Computed values

| Crystal | Space group | Method | Result |
|---|---|---|---|
| monoclinic Cu$_4$SI$_2$ | P2$_1$, monoclinic | r2SCAN+D4 | density-of-states mass of the electrons 0.39 mₑ; electrons' least distance to the next band, among the states near their edge 0.05 eV; electron mass in the lightest direction 0.26 mₑ; electron mass in the heaviest direction 0.70 mₑ; electrons' distance to the next band at their edge 0.12 eV; density-of-states mass of the holes 3.34 mₑ |
| Ac2CoFeO6 | Fm-3m | r2SCAN+U | density-of-states mass of the electrons 3.57 mₑ; electrons' least distance to the next band, among the states near their edge 0.18 eV; electron mass in the lightest direction 1.15 mₑ; electron mass in the heaviest direction 1.15 mₑ; electrons' distance to the next band at their edge 0.35 eV; density-of-states mass of the holes 7.45 mₑ |
| NaSnSb | P63mc | r2SCAN+rVV10 | density-of-states mass of the electrons 0.78 mₑ; electron mass in the lightest direction 0.21 mₑ; electron mass in the heaviest direction 0.31 mₑ; electrons' distance to the next band at their edge 1.33 eV; density-of-states mass of the holes 2.75 mₑ; hole mass in the lightest direction 0.14 mₑ |
| triclinic Ge$_2$SiH | P1, triclinic | r2SCAN+rVV10 | density-of-states mass of the electrons 0.38 mₑ; electron mass in the lightest direction 0.13 mₑ; electron mass in the heaviest direction 13.57 mₑ; electrons' distance to the next band at their edge 0.09 eV; density-of-states mass of the holes 0.87 mₑ; hole mass in the lightest direction 0.30 mₑ |
| orthorhombic LuAlGeO$_5$ | Pbam, orthorhombic | DFT (r2SCAN) | density-of-states mass of the electrons 0.45 mₑ; electron mass in the lightest direction 0.43 mₑ; electron mass in the heaviest direction 0.50 mₑ; electrons' distance to the next band at their edge 1.00 eV; density-of-states mass of the holes 7.56 mₑ; hole mass in the lightest direction 4.58 mₑ |
| cubic perovskite SrGeO$_3$ | - | DFT (r2SCAN) | density-of-states mass of the electrons 0.18 mₑ; electron mass in the lightest direction 0.19 mₑ; electron mass in the heaviest direction 0.19 mₑ; electrons' distance to the next band at their edge 5.00 eV; density-of-states mass of the holes 4.75 mₑ; hole mass in the lightest direction 1.72 mₑ |
| inverse spinel MgGa$_2$O$_4$ | Imma, orthorhombic | DFT (r2SCAN) | density-of-states mass of the electrons 0.29 mₑ; electron mass in the lightest direction 0.27 mₑ; electron mass in the heaviest direction 0.31 mₑ; electrons' distance to the next band at their edge 2.67 eV; density-of-states mass of the holes 4.77 mₑ; hole mass in the lightest direction 0.76 mₑ |
| rhombohedral BaSn$_2$I$_6$ | R$\bar{3}$m, rhombohedral | r2SCAN+rVV10 | density-of-states mass of the electrons 0.58 mₑ; electron mass in the lightest direction 0.29 mₑ; electron mass in the heaviest direction 14.96 mₑ; electrons' distance to the next band at their edge 0.12 eV; density-of-states mass of the holes 2.75 mₑ; hole mass in the lightest direction 1.05 mₑ |
| orthorhombic K$_2$Se$_3$ | Cmc2$_1$, orthorhombic | DFT (r2SCAN) | density-of-states mass of the electrons 0.94 mₑ; electron mass in the lightest direction 0.25 mₑ; electron mass in the heaviest direction 6.66 mₑ; electrons' distance to the next band at their edge 1.10 eV; density-of-states mass of the holes 4.19 mₑ; hole mass in the lightest direction 1.49 mₑ |
| LiHSe | Ama2 | DFT (r2SCAN) | density-of-states mass of the electrons 0.47 mₑ; electron mass in the lightest direction 0.39 mₑ; electron mass in the heaviest direction 0.72 mₑ; electrons' distance to the next band at their edge 0.35 eV; density-of-states mass of the holes 1.06 mₑ; hole mass in the lightest direction 0.46 mₑ |
| LuInGa2O6 | P-1 | DFT (r2SCAN) | density-of-states mass of the electrons 0.29 mₑ; electron mass in the lightest direction 0.28 mₑ; electron mass in the heaviest direction 0.31 mₑ; electrons' distance to the next band at their edge 3.28 eV; density-of-states mass of the holes 5.45 mₑ; hole mass in the lightest direction 1.84 mₑ |
| MgZn2TeO6 | R3 | DFT (r2SCAN) | density-of-states mass of the electrons 0.311 mₑ; electron mass in the lightest direction 0.313 mₑ; electron mass in the heaviest direction 0.321 mₑ; electrons' distance to the next band at their edge 4.38 eV; density-of-states mass of the holes 18.413 mₑ; hole mass in the lightest direction 3.219 mₑ |